1. amorphous Si2N2O, reaction Si-O + HCl → Si-Cl + H-O of one molecule with one Si-O bond, at one 1.6 Å bond picked as typical, with the attacked Si bonded to 3 O and 1 N, and the leaving O to 2 Si at an angle of 145° to the bond: rev-vdW-DF2 on r²SCAN+rVV10 geometries (remark: not checked against measurements; a learned potential made the glass) pre-reactive complex energy relative to the separated reactants (free molecule and empty glass) 1.97 eV
2. HfZrO4 [Pc], Mn on Hf's site, net spin 4 μB at charge -1 and 5 μB at charge -2: r²SCAN (remark: from an extrapolated curve; such barriers missed their lab check, and real ones can be far lower) classical barrier to electron trapping by the defect in charge state -1, from configuration-coordinate curves 0.14 eV
3. (-111)-oriented monoclinic ZrO2 after surface hydroxylation (4.5 × 10¹⁴ OH/cm² in bridging sites), Cl atom (bonded to Zr of the surface; accepting an H bond from O) of reacted SiHCl3 (split into Cl2HSi (on O and Zr) and Cl (on Zr)), adsorption density 0.75 nm⁻²: HSE06 ΔSCF on r²SCAN+rVV10 geometries (remark: its lab check passed, but had no case like this; other products may be lower) Cl 2p3/2 binding energy (referenced to the vacuum level of the adsorbate-free surface, calibrated to one measured line) 203.10 eV
4. bare Ru(0001), C atom (in C2H5; bonded to 3 H and C; one of 2 alike) of reacted GaEt3 (split into C2H5Ga (on Ru) and 2 × C2H5 (on Ru)), coverage 0.99 per nm²: RPBE ΔSCF on r²SCAN+rVV10 geometries (remark: not checked against measurements; other products may be lower) ΔBE (C 1s, adsorbate-free surface WF added) vs. C bonded to 3 H and C in TEGa gas -0.72 eV